- wurtzite AlN in P63mc, Tc on Al's site, charge +2, spin 1, about C3v symmetry, nucleus: N with 4 Al at 1.88 to 1.96 Å, 2.92 Å from the atom with the most spin: PBEsol on HSE06 geometries isotropic ¹⁴N hyperfine coupling a -0.26 MHz, axial ¹⁴N hyperfine coupling b (A∥ = a + 2b) 0.10 MHz, quadrupole coupling eQVzz/h of ¹⁴N 0.56 MHz, net spin on the atom (in its Voronoi cell) -0.003 electrons
- wurtzite GaN in P63mc, F on N's site next to Li on Ga's site, charge +1, spin 1/2, about Cs symmetry, nucleus: N with 4 Ga at 1.94 to 1.95 Å, 3.0 Å from the atom with the most spin: HSE06 isotropic ¹⁴N hyperfine coupling a 3.52 MHz, axial ¹⁴N hyperfine coupling b (A∥ = a + 2b) 2.77 MHz, quadrupole coupling eQVzz/h of ¹⁴N 0.42 MHz, field-gradient asymmetry η 0.09, net spin on the atom (in its Voronoi cell) 0.048 electrons, net s spin on the atom (in its PAW sphere) 0.002 electrons